Calculated properties

crystal; space group; system; theory; result
monoclinic sodium osmium niobium oxide Na2OsNbO6; P21/c; -; HSE06; formation energy from the elements -1.9 eV atom⁻¹
monoclinic Cu3CdMnAsO6; C2; -; r2SCAN+U; V/N 13 Å3/atom
rhombohedral cobalt rhodium oxide CoRh3O6; R-3m; -; r2SCAN+U; "maximum local moment m_max 2.47 μ_B; saturation magnetization 0.01 T; unsigned degree of spin polarisation at EF 16 %; ferromagnetic stabilization energy relative to the lowest competing magnetic order -11 meV per magnetic atom"
orthorhombic magnesium manganese vanadium oxide Mg2MnVO4; Pmma; -; r2SCAN+U; magnetic moment 0.0 μB/atom
orthorhombic copper tin oxide Cu4SnO4; Pcca; -; r2SCAN+rVV10; V/N 12 Å3/atom
rhombohedral MgScHfTiO6; R3; -; HSE06; computed Eg^dir 2.47 eV
monoclinic molybdenum rhenium oxide Mo3ReO12; P21; without spin polarization; r2SCAN+U; V/N 13 Å3/atom
YFeC; Pnma; -; r2SCAN; "mass per unit volume 5.85 g/cc; cohesive energy Ec 5.60 eV atom⁻¹; electronic density of states at the Fermi level N(EF) 0.044 per eV per atom"